gas-phase DEA reaction ZrF$_3$(NH$_2$) + e⁻ → ZrF$_2$(NH$_2$)⁻ + F by ωB97M-V//ωB97X-D3(BJ) (remark: not checked against measurements) → thermodynamic threshold (T = 0 K) 6.07 eV
a-InGaZnO$_4$ at a low density of 5.53 g/cm³, H atom (neighbours Ga at 1.56 Å (which has 3 O), In at 2.31 Å (4 O); nearest O at 2.58 and 2.76 Å) at an O vacancy holding one H (charge -1; as H on metal; the missing O was bonded to 1 In and 2 Ga; nearest metals Ga at 1.6 Å, In at 2.3 Å, Ga at 2.6 Å, Zn at 3.5 Å and Ga at 3.5 Å) by LAK on r2SCAN geometries (remark: such values missed their lab check, which had only other elements; a learned potential made the glass; metals trap two of the electrons, and in HSE06 such forms are almost never as stable as charge +1; includes a lasting rearrangement of the glass) → ²H quadrupole coupling C_Q (eQV_zz/h) 0.079 MHz, electric field gradient asymmetry parameter 0.13
amorphous SiO2 with 4.1 OH per nm², reaction O-SiMe(OMe)2* + H2O → O-SiMe(OH)(OMe)* + MeOH (co-reactant's ligand exchange; following O-H* + SiMe(OMe)3 → O-SiMe(OMe)2* + MeOH; the grafted Si is bonded to one O of the surface), 1.45 nm² cell by transition-state theory on RPBE//r2SCAN+rVV10 (remark: r2SCAN+rVV10 missed its lab check on barriers; one patch of a glass that a learned potential made) → log10 of the gas-surface reaction rate in s⁻¹ per free site at a reactant gas pressure of 1 Torr and 100 °C -15.9, log10 of the gas-surface reaction rate in s⁻¹ per free site at a reactant gas pressure of 1 Torr and 200 °C -12.3, log10 of the gas-surface reaction rate in s⁻¹ per free site at a reactant gas pressure of 1 Torr and 300 °C -10.0, log10 of the gas-surface reaction rate in s⁻¹ per free site at a reactant gas pressure of 1 Torr and 400 °C -8.4
a 4-layer stack of BN in Ab Ca Ac Ca stacking, sites lettered from the bottom, anions in capitals by HSE06-D3(BJ) on r2SCAN+rVV10 geometries (remark: not checked against measurements) → potential step (top vacuum minus bottom vacuum) -113.8 mV, out-of-plane polarization P_2D (positive upward) -1.008 pC/m
monoclinic HfO$_2$, Sn replacing Hf (Sn$_\text{Hf}$), most favourable atomic arrangement for each defect charge by r2SCAN meta-GGA (remark: not checked against measurements) → transition level (0/−2) above E$_v$ 3.82 eV, dε(0/-2)/dP, referenced to the VBM 49 meV/GPa, pressure coefficient of the energy separation from the (0/-2) level up to the CBM -44 meV/GPa
adsorbate-free cubic-phase TaN(100) with structural distortion, surface Ta atom (bonded to 5 N, and to C of the adsorbate; 0.5 Å below the adsorbate-free surface's top heavy atom) beside reacted acetylacetone (enol) (split into C5H7O (on Ta) and OH (on Ta)), areal coverage of 0.65 per square nanometer by PBEsol ΔSCF on r2SCAN+rVV10 geometries (remark: its lab check passed, but had no case like this; the thin slab distorts; the surface is metastable, as it has a lower form; the slab is probably too thin, so it may be 0.4 eV off; other products may be lower) → tantalum 4f7/2 core-electron binding energy shift (ΔCEBE) from the same level in the substrate -0.55 eV
reaction Ru(EtCp)(dmpd)* → Ru(CH3C(CH)CHC(CH2)CH3)(EtCp)* + H* on Ru(0001) precovered with 10.1 H per nm², 1.59 nm² cell, dmpd: 2,4-dimethylpentadienyl by harmonic transition-state theory on RPBE//rev-vdW-DF2 (remark: the search may have missed a lower arrangement of the layer; may be too fast, as any rise to the separated fragments isn't counted; the reactant is unbound in this method, so this means little) → log₁₀ of the forward rate constant k$_f$ (s⁻¹) at 200 °C -2.7, log₁₀ of the forward rate constant k$_f$ (s⁻¹) at 300 °C 0.1, log₁₀ of the forward rate constant k$_f$ (s⁻¹) at 400 °C 2.0
clean tungsten (110) surface, ordered monolayer of the alkyne C14H26 (R-C≡CH → RCC* + ½ H2, R = dodecyl) by BEEF-vdW on rev-vdW-DF2 geometries (remark: this kind of calculation missed its lab check) → coverage Γ of lowest E per molecule (tested at 3.54, 4.04 and 4.72) 3.54 molecules/nm²